{"compound": "Rb3Al3Si20", "space_group": "Pm-3n", "method": "LAK", "net spin moment [μ_B/atom]": 0.00}